With OFR2, we obtain for TlPt6Cr in P4/mmm a cell volume per atom of 15.6 Å^3/atom.
With PBEsol, we obtain for chalcopyrite silver thioaluminate a conduction-band effective mass of 0.21 m0.
Calculations on Sc6AlGaO2 in Fmmm (-0.5% uniaxial strain along [010]) with MACE-MPA-0 (machine-learned potential) yield an E_strained − E_unstrained of 0.175 meV per atom and a uniaxial stress (tension positive) of -0.643 GPa.
With TASK, we obtain for CsLaS2 in R-3m (+1.6% biaxial strain in the (11-20) plane) (remark: doubtful) a harmonic average of the effective mass of holes over crystal directions of 1.012 m0.